Simulation summary

Calculations on substitutional silicon on the oxygen site in beta-Ga2O3 (O site with CN = 3 (two neighbors are tetrahedral Ga), charge 0, Si off-center after relaxation, defect density 1E20/cm3) with PBEsol (partly with r²SCAN force constants) + T-matrix and Boltzmann transport (remark: the same calculation in r2SCAN missed its lab check; the longest shear waves are probably too slow) yield an average inverse relaxation time for phonon-defect scattering at 1 THz of 0.69 ns⁻¹. With HSE06 (partly with r²SCAN force constants) + T-matrix and Boltzmann transport, we obtain for substitutional carbon on the oxygen site in rutile SnO2 (space group P4_2/mnm) (defect charge -1, spin moment 1 μB, 1×10²⁰ defects per cm³, phonon-electron scattering not included) (remark: the same calculation in r2SCAN missed its lab check on dopants that give free carriers; the defect's scattering is probably a little low; leaves out scattering by the defect's spin or reorientation) an average inverse relaxation time for phonon-defect scattering at 1.5 THz of 0.24 ns⁻¹, an average inverse relaxation time for phonon-defect scattering at 2 THz of 0.81 ns⁻¹, an average inverse relaxation time for phonon-defect scattering at 3 THz of 8.7 ns⁻¹, an average inverse relaxation time for phonon-defect scattering at 4 THz of 24 ns⁻¹, an average inverse relaxation time for phonon-defect scattering at 6 THz of 26 ns⁻¹ and an average inverse relaxation time for phonon-defect scattering at 8 THz of 58 ns⁻¹.